Simulation summary

## wurtzite ZnO(0001) film sandwiched between Si-terminated CoSi2(111) electrodes under short-circuit conditions, 8 cation planes thick, fluorite-type CoSi2 strained to fit the film, abrupt single-domain model, planes counted from the interface that the polarization points away from
r²SCAN+rVV10 results
remark: not checked against measurements; an electrode reconstructed
local cation–anion polar displacement normal to the interface at cation plane 7: 0.64 Å
local cation–anion polar displacement normal to the interface at cation plane 8: 0.70 Å

## gas-phase bond fission of TiF3Cl yielding TiF3 + Cl
PBE0-D3(BJ)//ωB97X-D3(BJ) results
remark: not checked against measurements
BDE at 0 K: 4.01 eV